First-principles data

1. m-HfO2(-111) fluorinated to 18.3 F per nm², reaction Hf(py)* + pyridine(g) → Hf(py)2* (py = pyridine) at a top Hf atom (originally bonded to 6 F; already out on the surface, 6.3 Å from its lattice site), in a rebuilt form of the surface, 1.31 nm² cell: RPBE//r2SCAN+rVV10 (remark: not checked against measurements; crowded by its periodic images; the surface has many rebuilt forms, and lower ones may exist; the surface is metastable, as it has a lower form) ΔE_rxn for the ligand-uptake step -0.89 eV